Sn3Al2N4 (No. 164) / r2SCAN+rVV10 / volume: 14 Å³/atom
lead zirconate (PbZrO3) (No. 161) / AFQMC on cohesion (against r2SCAN) / correction by AFQMC to the cohesive energy: 0.17 eV per atom
BAsO3Se (No. 2) / r2SCAN+rVV10 / density: 3.96 g/cm³ / energy above competing phases: 42 meV/atom / cohesive energy: 5.01 eV/atom
Ti2ZrCu4O8 (No. 10) / r²SCAN / density: 4.99 g/cm³ / energy above competing phases: 99 meV/atom / cohesive energy: 5.74 eV/atom
thorium ditelluride (ThTe2) (No. 189) / r2SCAN+rVV10 / net magnetic moment: 0.0 μB/atom
CdScCeH7 (No. 1) / r2SCAN+rVV10 / volume: 10 Å³/atom
W3O5 (No. 62) / HSE / net magnetic moment: 0.0 μB/atom
lithium tetraiodoindate (LiInI4) (No. 14) / an optimally tuned hybrid (PBE-based) / tuned share of exact exchange at short range: 45.4 % / spread of the Wannier function that it's tuned on: 2.32 Å²
W4YB (No. 12) / r²SCAN (remark: the magnetic order is undecided) / largest atomic moment: 0.09 μB / magnetisation: 0.00 T / size of the spin polarisation at Fermi level: 0.00 % / lead of parallel spins over the best other order: 2 meV per magnetic atom
Pd5C3Bi (No. 5) / r²SCAN / density: 10.00 g/cm³ / energy above competing phases: 37 meV/atom / cohesive energy: 5.16 eV/atom / states at Fermi level: 0.38 per eV per atom
Mo2Mg6O9 (No. 162) / derived from the RPA on the spins' coupling (on r2SCAN+U's orbitals) / lead of the best antiparallel order over parallel spins by the RPA: 475 meV per magnetic atom
Au2FeZr5 (No. 62) / r²SCAN / density: 9.32 g/cm³ / energy above competing phases: 53 meV/atom / cohesive energy: 5.33 eV/atom / states at Fermi level: 0.88 per eV per atom
Cu2La2O5 (No. 55) / r2SCAN+U / bulk modulus: 146 GPa
IrCo (No. 141) / r²SCAN / formation energy: 0.1 eV/atom
Ta3N2 (No. 194) / r²SCAN / net magnetic moment: 0.0 μB/atom
Sr3BiMn2Ti2O12 (Cc), (100) surface / r²SCAN / surface energy: 1.2 J/m2